First-principles data

Compound & Symmetry & Case & Functional & Result \\
\hline
V$_{5}$Se$_{4}$ & I4/m & - & RPA@r2SCAN & formation energy -0.76 eV per atom \\
r-TiAl$_{2}$ & - & Co$_\text{Al}$ (next to 8 Al and 4 Ti), 1 out of 16 & PBEsol & substitution energy 0.28 eV \\